We ran ωB97M-V/SMD//B3LYP-D4 with no outer waters on aqueous-phase [Bi(NO3)(H2O)7]2+ (square antiprismatic, singlet, ligand bound by 1 O; ligand, in any protonation state: nitrate) and found that its Wiberg bond index between Bi and the ligand O atom is 0.20, its smallest Wiberg bond order among the Bi–OH2 bonds is 0.23 and its maximum Bi–OH₂ Wiberg bond index is 0.25.